## Sr2MgSe3 (Immm)
DFT (r2SCAN) results
heat of formation: -1.99 eV atom⁻¹

## Cr3Mo3Ge2 (No. 155)
PET-OMat-S (machine-learned potential) results
polycrystalline shear modulus in the Voigt-Reuss-Hill approximation: 105.0 GPa
VRH-averaged elastic modulus E: 274.3 GPa
elastic stiffness constant C11: 369.5 GPa
elastic stiffness constant C12: 168.8 GPa
elastic stiffness constant C13: 169.3 GPa
elastic stiffness constant C33: 378.4 GPa

## SrBi2O6 (P-31m), at 5 GPa
hybrid DFT (HSE06) results
calculated Eg^dir: 3.163 eV
harmonic mean of the directional hole effective masses: 4.052 m0

## Mo6Ru7 (R-3m), on the lattice of Mo6Co7
HLE17 results
electronic DOS in a window of about ±0.4 eV centered on the Fermi energy: 1.021 states/eV per atom

## CdPb4S2Te3 (No. 8)
DFT (PBEsol) results
electron effective mass: 0.19 m0

## ZrMnGe (I4/mmm), +1.5% uniaxial strain along [001]
SevenNet-l3i5 (machine-learned potential) results
strain energy per atom: 1.283 meV/atom
uniaxial stress (tension positive): 1.648 GPa

## body-centered cubic zirconium
vdW-DF2 results
remark: doubtful: the cell is unstable against strain in DFT
elastic stiffness constant C11: 77.21 GPa
elastic stiffness constant C12: 88.75 GPa
elastic stiffness constant C44: 31.66 GPa

## Mg4Cd2Se3Te3 (No. 156)
DFT (PBEsol) results
remark: without LO-TO splitting
highest phonon wavenumber at q = 0 (without LO–TO splitting): 308 cm^-1

## AuRbTeSe2 (No. 15)
DFT (r2SCAN) results
polycrystalline shear modulus in the Voigt-Reuss-Hill approximation: 4.89 GPa
VRH-averaged elastic modulus E: 13.19 GPa
νH: 0.349
vL (polycrystal): 1.917 km/s
transverse acoustic velocity vT in polycrystalline form: 0.923 km/s

## WMoBa2O8 (No. 82)
AM05 results
calculated band gap: 4.24 eV

## CuRuNb2 (P4/mmm)
DFT (r2SCAN) results
calculated density: 9.485 g/cc
average distance from each atom to its closest neighbor: 2.710 Å
lattice parameter a: 3.248 Å
mean distance d_avg of the 14 nearest atoms from the Nb site: 2.897 Å

## hafnium oxysulfide (No. 198), uniaxially strained by +3% along [001], zero transverse strain
HSE06@PBE results
calculated band gap: 4.07 eV